Computed values

Crystal	Symmetry	Case	Theory	Remark	Result
N1 Zr1	Cmcm, No. 63	with -1.5% equibiaxial strain applied parallel to (11-20)	rev-vdW-DF2	-	DOS within ~0.4 eV of EF 0.250 states/eV per atom
Si3GeP4Br4	C2	-	LDA	doubtful: it relaxed to a cell whose proportions differ from the given one's by over 8%	volume 24 Å³ per atom
F4 Mn1 Ni1	Cmmm, No. 65	-	HSE06	doubtful	computed largest spacing between adjacent energy levels near the Fermi level 4.194 eV
GeSb2Te4	R3m	-	LDA	-	volume 30 Å³ per atom
F1 H4 N1 (10-10)	P63mc, No. 186	3.8 Å slab	PBEsol	doubtful	computed Eg (direct) 9.787 eV
Ca1 Ge1 (001)	Cmcm, No. 63	15.7 Å slab	PBE	-	work function φ 3.3 eV
NiSn	Pnma	(010) surface, 9.5 Å film	PBEsol	-	specific surface energy 1.4 J/m²
NaLi5Cl4Br2	C2/m	-	PBEsol	-	volume 19 Å³ per atom
Ba1 S3 Se1 (100)	P21/m, No. 11	16.3 Å slab	PBE+D3	doubtful: it includes the strain energy of another functional's geometry	specific surface energy 0.4 J/m²
Nb1 S1 Te3 W1	P3m1, No. 156	neutral Te interstitial, 24-atom simulation cell, with respect to the elemental phases	rev-vdW-DF2	doubtful: the cells may differ in a second way, such as a distortion that only some of them made, so their differences needn't come from the stated change	energy of formation 2.8 eV
Ni2GeSi	Pmn21	(010) surface, 10.5 Å film	PBEsol	-	specific surface energy 2.0 J/m²
Mo1 N2 Zr1	P-6m2, No. 187	neutral N vacancy, 36-atom simulation cell, with respect to the elemental phases	PBEsol	-	energy of formation 3.2 eV
Ag1 Au1 Cu2 Sn2 (100)	I4mm, No. 107	4.2 Å slab	SevenNet-0 (machine-learned potential)	-	specific surface energy 0.7 J/m²
Rb2 S3	Cmc21, No. 36	-	HSE06@PBE	-	computed Eg (direct) 2.378 eV
HfW3Al2C2	P3m1	neutral Hf-on-W antisite (site 3 of 3), 32-atom cell, from the pure elements	PBE	doubtful: it includes the strain energy of another functional's geometry	energy of formation -1.6 eV
TiSi2-type TiGe2 (100)	-	3.7 Å slab	LDA	-	specific surface energy 1.8 J/m²